Simulation summary

Within DFT-r2SCAN, Pt6Ca3Si2 (Im-3m, No. 229) is found to have an electric field gradient (EFG) V_zz at calcium nuclei of 4.34 ×10²¹ V/m², an EFG asymmetry parameter η at the Ca site of 0.00, a modulus of the calcium nuclear quadrupole coupling e²Qq/h of 4.28 MHz, a highest ν_NQR(Ca) of 0.917 MHz, an electric field gradient (EFG) V_zz at silicon nuclei of 3.88 ×10²¹ V/m² and an EFG asymmetry parameter η at the Si site of 0.00.
Sr3Tl5 (Cmcm) was studied in DFT-r2SCAN, where its intensity reflection coefficient at 450 nm equals 62 %, its intensity reflection coefficient at 550 nm equals 65 %, its intensity reflection coefficient at 633 nm equals 69 % and its intensity reflection coefficient at 650 nm equals 69 %.